DFT results

| Compound | Case | Functional | Remark | Result |
|---|---|---|---|---|
| SiMe2(NMe2)2 adsorbed on aminated monoclinic HfO2(001), with 3.8 bridging NH2 and 3.8 bridging OH per nm² | undissociated, 0.95 molecules/nm² | r²SCAN+rVV10 | not checked against measurements; the surface is metastable, as it has a lower form | adsorption energy E_ads (negative = exothermic) -0.82 eV |
| N₂ + clean bixbyite In₂O₃(111) system | undissociated, 0.56 molecules/nm² | ωB97M-V//r²SCAN+rVV10 | - | adsorption energy E_ads (negative = exothermic) -0.24 eV |
| SiH₃CH₃* on Si-terminated NbSi₂(101̄2) precovered with 13.7 Si*/nm² | in-plane cell area 1.53 nm² | rev-vdW-DF2 | this method missed its lab check on clean surfaces; the layer has a lower arrangement that the search missed | E_ads (negative if bound) -0.38 eV |
| chlorine adatom on Si-terminated TaSi₂(101̄2) bearing 5.2 preadsorbed chlorine atoms per square nanometre | in-plane cell area 1.53 nm² | rev-vdW-DF2 | this method missed its lab check on clean surfaces | E_ads (negative if bound) -3.54 eV; change in adsorption energy relative to the clean surface (positive = weaker binding) 0.08 eV |
| (CH₃)₂NNH₂ adsorbed on Mo(110) already carrying 2.7 CH₂CHCH₂ adsorbates per square nanometre | in-plane cell area 1.12 nm² | r²SCAN+rVV10//rev-vdW-DF2 | the same calculation in rev-vdW-DF2 missed its lab check on clean surfaces | E_ads (negative if bound) -1.11 eV; change in adsorption energy relative to the clean surface (positive = weaker binding) 0.87 eV |
| O₃ adsorbate on ruthenium (101̄5) with ethylbenzene preadsorbed at an areal density of 1.8 nm⁻² | 1.69 nm² cell, PhEt: ethylbenzene | RPBE//rev-vdW-DF2 | the same calculation in rev-vdW-DF2 missed its lab check on clean surfaces; includes a transfer of charge that depends on the cell, and is probably overstated; an adsorbed state may be short-lived; only a state on top of the layer, and a chemisorbed one may have been missed; it may split as it lands | E_ads (negative if bound) -0.67 eV |
| AlMe2(OiPr) adsorbed on 4H-SiC(0001), with one H on each top Si atom | undissociated, 1.02 molecules/nm² | HSE06-D3//r²SCAN+rVV10 | not checked against measurements; counts from the monomer, though the vapour can be largely dimers | adsorption energy E_ads (negative = exothermic) -0.66 eV |
| I* on Ir(111) with 4.8 pre-adsorbed I* per nm² | in-plane cell area 1.03 nm² | rev-vdW-DF2 | this method missed its lab check on clean surfaces | E_ads (negative if bound) -2.37 eV; change in adsorption energy relative to the clean surface (positive = weaker binding) 0.76 eV |
| SiH₃N(CH₃)₂* on CO-precovered Si-terminated t-MoSi₂(112) (8.1 CO per nm²) | in-plane cell area 1.24 nm² | RPBE//rev-vdW-DF2 | the same calculation in rev-vdW-DF2 missed its lab check on clean surfaces; the surface itself rearranges; the layer rearranges into a lower form than its reference; the layer has a lower arrangement that the search missed; may include a further rebuilding of the surface | E_ads (negative if bound) 0.24 eV |
| SiH₂I₂ adsorbed on Cl-terminated Si(111), with one Cl on each top Si atom | undissociated, 0.87 molecules/nm² | r²SCAN+rVV10 | not checked against measurements | adsorption energy E_ads (negative = exothermic) -0.32 eV |
| AlCl adsorbed on Rh(111) precovered with 9.9 AlCl per nm² | 1.01 nm² cell | optB88-vdW//rev-vdW-DF2 | the same calculation in rev-vdW-DF2 missed its lab check on clean surfaces; the layer rearranges into a higher form than its reference, and a lower one may exist | E_ads (negative if bound) -0.98 eV; change in adsorption energy relative to the clean surface (positive = weaker binding) 2.31 eV |
| CO₂ on an initially clean (101̄0) surface of GaN | undissociated, 1.01 molecules/nm² | rev-vdW-DF2//r²SCAN+rVV10 | not checked against measurements | adsorption energy E_ads (negative = exothermic) -1.59 eV |
| SiH2(NEt2)2 adsorbed on amorphous Al2O3 with 7.2 F per nm² | coverage 0.45 per nm², intact | HSE06-D3//r²SCAN+rVV10 | not checked against measurements; one small patch, and a learned potential made the glass; the surface is metastable, as it has a lower form | adsorption energy E_ads (negative = exothermic) -1.92 eV |
| SiH₃CH₃* on NiSi₂(111) (Si-terminated) with 15.6 Ni per nm² pre-adsorbed | in-plane cell area 1.15 nm² | r²SCAN+rVV10//rev-vdW-DF2 | the same calculation in rev-vdW-DF2 missed its lab check on clean surfaces | E_ads (negative if bound) -1.97 eV |
| CH3CH(CH3)NH2 adsorbed on Al-terminated Ni2Al3(10-11) | - | RPBE//rev-vdW-DF2 | the same calculation in rev-vdW-DF2 missed its lab check | E_ads (negative if bound) -0.70 eV; formation energy E_f with respect to gaseous CH₄, NH₃ and H₂ 1.86 eV |
| GeH₄ on hydroxylated rutile SnO₂(110) (4.7 terminal OH, 4.7 bridging OH per nm²) | undissociated, 0.78 molecules/nm² | RPBE-D3//r²SCAN+rVV10 | not checked against measurements; depends on the slab's thickness | adsorption energy E_ads (negative = exothermic) -0.23 eV |